First-principles data

Within r2SCAN on HSE06 geometries, C on B's site next to Mg on B's site in BN in F-43m (charge +1, spin 1/2, about Cs symmetry, nucleus: B with 4 N at 1.53 to 1.57 Å, 1.53 Å from the atom with the most spin, mean of 2 alike) (remark: in a test radical the isotropic part was over 25% off the all-electron value) is found to have a ¹¹B Fermi contact term A_iso of -15.1 MHz and an axial part b of the boron-11 hyperfine tensor (where A∥ = a + 2b) of 1.11 MHz.